crystal	space group	system	theory	remark	surface energy [J/m²]	measured
CaInAlO4	R3m	(11-20) face, thickness t = 6.8 Å	MACE-MPA-0 (machine-learned potential)	-	0.63	-
RuCu	R-3m	(10-10) face, thickness t = 3.8 Å	PBEsol	-	2.57	-
LaPd2Ge2	I4/mmm	(100) face, thickness t = 8.8 Å	PET-MAD-S 1.6 (machine-learned potential)	-	1.24	-
body-centered cubic gold	-	(110) face, thickness t = 4.7 Å	AM05	doubtful: it includes the strain energy of another functional's geometry	1.07	Au (Fm-3m): mean surface energy = 1.39 J/m² (polycrystal)